DFT results

An O atom (bonded to 3 In; 3.74 Å from the defect) at interstitial H (charge -1; as a hydroxyl; nearest metals Zn at 2.3 Å, In at 2.5 Å, In at 2.6 Å, In at 3.0 Å and Ga at 3.5 Å) in amorphous InGaZnO4 of low density (5.53 g/cm³) was studied in LAK on r2SCAN geometries (remark: such values missed their lab check; a learned potential made the glass; metals trap two of the electrons, and in HSE06 such forms are almost never as stable as charge +1; includes a lasting rearrangement of the glass), where its electric quadrupole coupling constant C_Q of the O-17 nucleus equals 4.22 MHz.